| Formula | Symmetry | Case | Method | Remark | Result |
|---|---|---|---|---|---|
| trigonal FeSrO6I | P312 | neutral oxygen-site vacancy, 27-atom cell | revTPSS | not the ground state | total spin magnetic moment of the cell 3 μB; maximum local spin moment 1.006 μB |
| rhombohedral Zn3Mg4O7 | R3 | neutral zinc-site vacancy, 28-atom cell | PBEsol | - | total spin magnetic moment of the cell 1.966 μB; maximum local spin moment 0.195 μB |
| trigonal Al2Ga4NP5 | P3m1 | neutral aluminum-site vacancy (site 2 of 2), 36-atom cell | r2SCAN | doubtful | total spin magnetic moment of the cell 1 μB |
| rhombohedral CrKSeTe | R3m | neutral chromium-site vacancy, 28-atom cell | PBEsol | doubtful: the moment doesn't fit the electron count, so bands are partly filled on this k-mesh | total spin magnetic moment of the cell 15.44 μB; maximum local spin moment 2.800 μB |
| hexagonal GaCrMg14 | P-6m2 | neutral magnesium-site vacancy (next to 2 Ga and 10 Mg), 32-atom cell | HSE06 | doubtful | total spin magnetic moment of the cell 8.6 μB |
| tetragonal Bi2O2Se | I4/mmm | cobalt-for-bismuth substitution, 1 in 10 | r2SCAN+rVV10 | - | total spin magnetic moment of the cell 2 μB; maximum local spin moment 1.683 μB |
| monoclinic Sr2GeO4 | P2_1/c | hydrogen-for-oxygen substitution (site 3 of 4), 1 in 16 | r2SCAN | - | total spin magnetic moment of the cell 1 μB; maximum local spin moment 0.152 μB |
| Ce2NiGa10 | I4/mmm | neutral Ga vacancy (site 2 of 4), 26-atom cell | r2SCAN | doubtful | total spin magnetic moment of the cell 2.863 μB |
| rhombohedral Cr3Cu2SbS8 | R-3m | zinc-for-copper substitution, 1 in 4 | HISS | - | total spin magnetic moment of the cell 17.02 μB; maximum local spin moment 2.911 μB |
| triclinic ZnHgCdSe3 | P1 | neutral zinc-site vacancy (site 1 of 2), 24-atom cell | BLYP | doubtful | total spin magnetic moment of the cell 0.424 μB; maximum local spin moment 0.069 μB |
| monoclinic AgKCl3 | C2/c | neutral silver interstitial, 30-atom cell | TM | doubtful | total spin magnetic moment of the cell 0.196 μB; maximum local spin moment 0.131 μB |
| MnNb2S4Se2 | P3m1 | Ti substituting for Nb (site 2 of 2), 1 in 8 | HSE12 | not the ground state; doubtful: the cells may differ in a second way, such as a distortion that only some of them made, so their differences needn't come from the stated change | total spin magnetic moment of the cell 18.8 μB; maximum local spin moment 3.887 μB |
| triclinic RuY7O12 | P1 | middle pair | r2SCAN | - | total spin magnetic moment of the cell 2 μB; maximum local spin moment 0.734 μB |
| Ni7Au2 | P-31m | Pt substituting for Ni (next to 6 Au and 6 Ni), 1 in 21 | HSE06 | doubtful | total spin magnetic moment of the cell 18.02 μB |
| CdI2-type SiS2 | - | iron-for-silicon substitution, 1 in 9 | r2SCAN | - | total spin magnetic moment of the cell 2 μB; maximum local spin moment 2.012 μB |
| monoclinic TiS3 | P2_1/m | chromium-for-sulfur substitution (site 3 of 3), 1 in 24 | r2SCAN+rVV10 | - | total spin magnetic moment of the cell 4 μB; maximum local spin moment 3.062 μB |
| rhombohedral CdNiF6 | R-3 | silver-for-cadmium substitution, 1 in 4 | PBEsol | - | total spin magnetic moment of the cell 1 μB; maximum local spin moment 0.494 μB |
| In2GaAl3P6 | P3m1 | neutral P vacancy (site 1 of 6), 36-atom cell | r2SCAN | doubtful: the moment doesn't fit the electron count, so bands are partly filled on this k-mesh | total spin magnetic moment of the cell 0.875 μB; maximum local spin moment 0.103 μB |
| monoclinic InTl2RbBr4 | P2/m | neutral antisite thallium on the bromine sublattice (next to 1 In, 2 Rb and 3 Tl), 32-atom cell | PBEsol | doubtful: the moment doesn't fit the electron count, so bands are partly filled on this k-mesh | total spin magnetic moment of the cell 1 μB; maximum local spin moment 0.224 μB |
| orthorhombic LiNaTe | Pnma | phosphorus-for-tellurium substitution, 1 in 8 | TASK | - | total spin magnetic moment of the cell 0.998 μB; maximum local spin moment 0.319 μB |
| orthorhombic VMgO3 | Cmcm | manganese-for-magnesium substitution, 1 in 6 | PBEsol | - | total spin magnetic moment of the cell 11 μB; maximum local spin moment 3.896 μB |
| VPtSe3Te | - | I substituting for Se (site 3 of 3) in a sheet, 16.7% I | HSE06 | - | total spin magnetic moment of the cell 1.222 μB; maximum local spin moment 1.413 μB |
| thortveitite-type In2Ge2O7 | - | silver-for-germanium substitution, 1 in 6 | PBEsol | - | total spin magnetic moment of the cell 1 μB; maximum local spin moment 0.356 μB |
| monoclinic ZnHg2Cd3Se6 | Pm | arsenic-for-selenium substitution (site 5 of 6), 1 in 12 | PBEsol | doubtful | total spin magnetic moment of the cell 0.200 μB; maximum local spin moment 0.046 μB |
| rhombohedral AgK2Cs3Sb2 | R-3m | cadmium-for-silver substitution, 1 in 4 | r2SCAN | doubtful: the moment doesn't fit the electron count, so bands are partly filled on this k-mesh | total spin magnetic moment of the cell 0.750 μB; maximum local spin moment 0.073 μB |
| monoclinic ZnBa2O2Cl2 | C2/m | neutral barium-site vacancy, 28-atom cell | r2SCAN | - | total spin magnetic moment of the cell 2 μB; maximum local spin moment 0.618 μB |
| orthorhombic AgCNS | Pnnm | selenium-for-nitrogen substitution, 12.5% Se | MS-B86bl | - | total spin magnetic moment of the cell 1 μB; maximum local spin moment 0.344 μB |
| orthorhombic Li4Cs2AsSb | Pmm2 | zinc-for-lithium substitution (next to 1 As, 3 Li and 2 Sb), 1 in 16 | PBEsol | doubtful | total spin magnetic moment of the cell 0.249 μB; maximum local spin moment 0.019 μB |
| triclinic GaIn4P2As3 | P1 | neutral phosphorus-site vacancy (next to 1 Ga and 3 In), 30-atom cell | r2SCAN | doubtful | total spin magnetic moment of the cell 0.500 μB; maximum local spin moment 0.062 μB |
| In2AlP3 | P21 | neutral In vacancy (site 1 of 2), 24-atom cell | BEEF-vdW | doubtful: the moment doesn't fit the electron count, so bands are partly filled on this k-mesh | total spin magnetic moment of the cell 0.815 μB; maximum local spin moment 0.247 μB |
| monoclinic VLuO4 | C2/c | tellurium-for-vanadium substitution, 1 in 4 | r2SCAN+D3(BJ)-ATM | - | total spin magnetic moment of the cell 1 μB; maximum local spin moment 0.207 μB |
| InGaZnO4 | R3m | Mn substituting for Zn, 1 in 4 | r2SCAN | - | total spin magnetic moment of the cell 5 μB; maximum local spin moment 4.201 μB |